Formula	Space group	Method	Average Hf-site bond length (6 nearest neighbors) [Å]
HfSnSSe3	Cm	r2SCAN+D3(BJ)	2.619